- TlPtH2Cl8 (#12): r2SCAN+rVV10 hull distance 51 meV/atom, cohesion energy 2.68 eV atom⁻¹, volumetric mass density 4.11 g/cm^3, E_form (SOC) -0.705 eV atom⁻¹
- WMoNiB2 (Imm2): r²SCAN principal component of the electric field gradient at the tungsten site 4.39 ×10²¹ V/m², W quadrupolar asymmetry parameter η_Q 0.43, principal component of the electric field gradient at the molybdenum site -2.15 ×10²¹ V/m², Mo quadrupolar asymmetry parameter η_Q 0.88, absolute value of the nuclear quadrupole coupling constant of molybdenum 1.14 MHz, highest-frequency Mo NQR line 0.309 MHz
- AcRhH6 (R-3m): r²SCAN hull distance 0.0 meV/atom, cohesion energy 3.44 eV atom⁻¹, volumetric mass density 6.89 g/cm^3, E_form (SOC) -0.569 eV atom⁻¹
- BiSb2 (#12): r2SCAN+rVV10 Re(ε) at 633 nm 24, imaginary relative permittivity (2nk) at 633 nm 27
- SrAl2Si2 (#62): r²SCAN Re(ε) at 633 nm 27, imaginary relative permittivity (2nk) at 633 nm 19
- YMgAu2 (#123): r²SCAN Y 4d partial density of states at the Fermi level per eV per Y atom 0.75, Au 5d partial density of states at the Fermi level per eV per Au atom 0.066
- SrRh2Zn2B (#123): r²SCAN average partial charge on strontium by Bader partitioning 1.37 e, average partial charge on rhodium by Bader partitioning -0.56 e, average partial charge on zinc by Bader partitioning -0.04 e, average partial charge on boron by Bader partitioning -0.17 e
- Rh2Al8Ge (#12): r²SCAN elastic stiffness constant C11 223 GPa, elastic stiffness constant C12 90.5 GPa, elastic stiffness constant C13 69.6 GPa, elastic stiffness constant C22 154 GPa, elastic stiffness constant C23 83.6 GPa, elastic stiffness constant C33 251 GPa